At the evGW@r²SCAN level, ordered Sr0.8Ba0.2S [I4/mmm, no. 139] shows a calculated band gap of 4.2 eV.

At the r2SCAN meta-GGA level, LaCu [R-3m, no. 166] shows a volume of 26 Å³/atom.

At the MEAM (force field) level, Ti [P6/mmm, no. 191] (uniaxially strained by -0.75% along [0001]) shows a strain energy E_s of 0.577 meV atom⁻¹ and a σ (uniaxial, tension positive) of -1.382 GPa.

According to GGA-PBEsol, FeNi3Al4 [P4/mmm] (+2.4% biaxial strain in the (100) plane) has a volume of 12 Å³/atom.

At the GGA-PBEsol level, Cs2NaP [P63/mmc, no. 194] shows a volume of 38 Å³/atom.

According to r2SCAN meta-GGA, NaRhBr6 [R-3, no. 148] (remark: without LO-TO splitting) has a maximum zone-center phonon frequency (no LO-TO splitting) of 227 cm⁻¹.

According to GGA-PBEsol, CsAcSeTe [R3m, no. 160] (uniaxial strain ∥ [0001]: -2.4%, transverse dimensions constant) has a calculated direct gap E_g,dir of 2.103 eV.

According to HSE06 hybrid DFT, Li2ScBiTe4 [P2/m, no. 10] has a volume of 28 Å³/atom.

According to SevenNet-0 (machine-learned potential), Cs3SO4H [P-43m, no. 215] has a polycrystalline shear modulus in the Voigt-Reuss-Hill approximation of 8.74 GPa, an isotropic Young's modulus in the Voigt–Reuss–Hill (VRH) scheme of 22.67 GPa, a C11 of 27.42 GPa, a C12 of 14.08 GPa, a C44 of 10.48 GPa and a ν_VRH of 0.296.

At the WC level, ZnPtSn [F-43m, no. 216] (lattice parameters set to MgPtSn values) shows a density of electronic states g(E) within roughly 0.2 eV on either side of the Fermi level of 0.419 states/eV per atom and a Fermi velocity averaged over the Fermi surface of 9.971 10⁵ m/s.

According to GGA-PBEsol, Li2SrSe2 [P-3m1, no. 164] has an ε_s of 9.

At the HSE06 hybrid DFT level, ordered Ag2ZnIn0.5Ga0.5 [Cmmm, no. 65] shows an E_f of 0.0 eV atom⁻¹.

At the GFN1-xTB (tight binding) level, AlB4N5 [I-4, no. 82] shows a C13 of 186.5 GPa, a C33 of 534.1 GPa, a C44 of 261.2 GPa, a ν_VRH of 0.207, a theoretical Vickers hardness (H_v, empirical model) of 32.84 GPa and a v_L (polycrystal) of 13.19 km s⁻¹.

At the HSE06 hybrid DFT level, Y4AsBiSb2 [Cmmm, no. 65] (-3.6% equibiaxial strain in (001)) shows a minimum optical phonon frequency ω_min at the Γ point (imaginary modes negative) of 63.94 cm⁻¹.

According to r²SCAN+SOC, Hf3TaC2N2 [P4/mmm, no. 123] (lattice parameters set to Hf3ZrC2N2 values) has a density of electronic states g(E) within roughly 0.2 eV on either side of the Fermi level of 0.287 states/eV per atom.

At the HSE06 hybrid DFT level, PbSnS3 [C2/m, no. 12] (lattice parameters set to BaSnS3 values) (remark: without LO-TO splitting) shows a maximum zone-center phonon frequency (no LO-TO splitting) of 363 cm⁻¹.

At the mBEEF level, VTaC [R3m, no. 160] shows a ρλ figure of merit for basal-plane transport of 14.67 10⁻¹⁶ Ω m² and a product of resistivity and electron mean free path along the c direction of 11.72 10⁻¹⁶ Ω m².

At the PET-OMat-S (machine-learned potential) level, ordered In0.2Ga0.8As [I-4m2, no. 119] (remark: without LO-TO splitting) shows a maximum zone-center phonon frequency (no LO-TO splitting) of 258 cm⁻¹.

At the GGA-PBEsol level, Pb3Sn2S2Se3 [R3m, no. 160] (-1.5% biaxial (11-20) strain at constant perpendicular cell length) shows a calculated band gap of 0.0 eV.

At the r2SCAN meta-GGA level, LaFeAl4Ge2 [R-3m, no. 166] shows a minimum optical phonon frequency ω_min at the Γ point (imaginary modes negative) of 90.45 cm⁻¹.

According to r2SCAN meta-GGA, Ca2AgPt3 [R-3m, no. 166] has a volume of 19 Å³/atom.

According to r²SCAN+rVV10, Na4CaSb2 [R-3m, no. 166] has a volume of 28 Å³/atom.

According to GGA-PBEsol, ordered Ba0.5Sr0.5CuGa [P-3m1, no. 164] (lattice parameters set to BaSrPd2Ga2 values) has a density of electronic states g(E) within roughly 0.2 eV on either side of the Fermi level of 0.878 states/eV per atom, an orientationally averaged unscreened plasma frequency of 4.621 eV, a basal-plane Drude plasma energy ħω_p of 5.158 eV, a direction-averaged ρλ of 13.14 10⁻¹⁶ Ω m², a ρλ figure of merit for basal-plane transport of 10.85 10⁻¹⁶ Ω m² and a product of resistivity and electron mean free path along the c direction of 22.77 10⁻¹⁶ Ω m².

At the vdW-DF3-opt1 level, BSi2P [I-42d] shows a minimum optical phonon frequency ω_min at the Γ point (imaginary modes negative) of 199.6 cm⁻¹.